Crystal; Symmetry; Case; Theory; Result
intermetallic Al₂Pb; Fm3̄m, #225; -; DFT (PBE); volume 27.8 Å³/atom
Cs₂AuMnCl₆ (cesium gold manganese chloride); P3̄m1, #164; at 4 GPa; DFT (PBE); "lattice constant a 6.936 Å; lattice constant c 6.050 Å; density 4.811 g/cm³; mean distance to the nearest neighbour 2.678 Å; shortest distance from Au to its first shell of neighbours 2.636 Å; longest distance from Au to its first shell of neighbours 2.636 Å"
wurtzite BP; -; -; PBE+D3(BJ); hole mass (harmonic mean over directions) 0.369 m_e
BaPbPI; Pmm2; -; rev-vdW-DF2; lowest optical phonon at the zone centre (negative if imaginary) -34.35 cm⁻¹
Ge₂Sb₂SeSTe₃; Cm, #8; -; DFT (PBEsol); volume 27.9 Å³/atom
Ge₂Sb₄Se₃Te₅; R3m, #160; -; DFT-LDA; energy of formation -0.17 eV/atom
Fe₉Ni₃O₁₆ (iron nickel oxide); Pmm2, #25; -; DFT (r2SCAN); net moment 0.08 μB/atom
intermetallic IrSn₄; Ccce, #68; +0.75% biaxial strain in the (001) plane; DFT (r2SCAN); "density of states within about 0.2 eV of the Fermi level 0.356 states/eV per atom; mean in-plane stress, positive in tension 1.198 GPa"
SbB₅P₆; Amm2, #38; on the lattice of AlB5P6; DFT (r2SCAN); density of states within about 0.4 eV of the Fermi level 0.258 states/eV per atom
intermetallic Au₃CuSn₄; Pmma, #51; -; DFT (PBE); calculated band gap 0.00 eV
CdZn6O7; Imm2; +0.8% biaxial strain in the (010) plane; DFT-LDA; mean electron mass 0.07 m_e
SnGeHf₂O₈; Cmm2, #35; -; PBE0; calculated smallest direct gap 4.740 eV
Rb₂Al₂SO₃; R3̄m, #166; -; PBE0@PBE; calculated band gap 5.02 eV
ScLiSTe; Pmm2, #25; -; DFT (r2SCAN); energy of formation -1.53 eV/atom
ScSi₂NbO₈; I4̄m2, #119; -3.6% biaxial strain in the (110) plane; DFT (PBEsol); volume 10.0 Å³/atom
RbMgF3; Pm-3m; -; LAK; calculated band gap 8.37 eV